First-principles data

bare Cu(111), N atom (bonded to 2 C and Si) of intact adsorbed SiH2(NMe2)2, coverage 1.14 per nm² by r²SCAN+rVV10 => internuclear distance of the nitrogen-carbon bond 1.45 Å, internuclear distance of the nitrogen-silicon bond 1.71 Å, z coordinate relative to the highest non-hydrogen atom of the slab without adsorbate 3.1 Å
adsorbate-free Ir (111) facet, N atom (bonded to C and W, and to Ir of the surface) of intact adsorbed W(NtBu)2(NMe2)2, coverage 0.63 per nm² by r²SCAN+rVV10 => internuclear distance of the nitrogen-carbon bond 1.50 Å, internuclear distance of the nitrogen-tungsten bond 1.85 Å, adsorbate–substrate bond distance d(N–Ir) 2.16 Å, z coordinate relative to the highest non-hydrogen atom of the slab without adsorbate 2.4 Å
AlN(0001) with three OH and one H$_2$O per four outermost Al atoms, one on each, N atom (bonded to 2 C and Hf; accepting an H bond from O; one of 3 alike) of intact adsorbed Hf(NMe2)4, coverage 1.00 per nm² by r²SCAN+rVV10 (remark: the slab has an unscreened polarization field; the surface is metastable, as it has a lower form; at best metastable, as a reacted form is lower) => internuclear distance of the nitrogen-carbon bond 1.46 Å, internuclear distance of the nitrogen-hafnium bond 2.11 Å, H···acceptor distance of the hydrogen bond accepted from O 1.79 Å, z coordinate relative to the highest non-hydrogen atom of the slab without adsorbate 2.4 Å
fluorinated hexagonal (wurtzite) ZnO(10-10) with a surface F density of 11.9 nm⁻², N atom (bonded to 2 C, and to Zn of the surface) of intact adsorbed pyridine, coverage 0.75 per nm² by r²SCAN+rVV10 (remark: the surface is metastable, as it has a lower form; a bond of the surface opens) => internuclear distance of the nitrogen-carbon bond 1.34 Å, adsorbate–substrate bond distance d(N–Zn) 2.01 Å, z coordinate relative to the highest non-hydrogen atom of the slab without adsorbate 1.3 Å